Simulation summary

Within DFT-r2SCAN, Cl substituting for O (next to 4 Mg and 2 Ni) in MgNiO2 (space group Pmmm) (1 in 24) is found to have an a of 2.994 Å, a lattice constant b of 2.994 Å, a unit cell dimension c of 4.200 Å, a doped-site bond distance d_avg, averaged over the 6 nearest neighbours of 2.297 Å and a relative change in mean atomic volume of 3.371 %.
Within DFT-r2SCAN, the (10-10) surface plane of Ni6Ge2Si (space group P-62m) (5.6 Å film) is found to have a workfunction of 4.85 eV.
A (001) film of Rh (about 9 Å thick) was studied in DFT (LDA), where its workfunction equals 5.48 eV.
Within PBEsol+DMFT, a neutral V-on-Mn antisite in TaVMn2Ir2Al2 (space group P-4m2) (32-atom cell) is found to have a largest long-lived d-shell local moment in the paramagnetic state of 1.831 Bohr magnetons and a maximum instantaneous local moment of a d shell of 2.435 Bohr magnetons.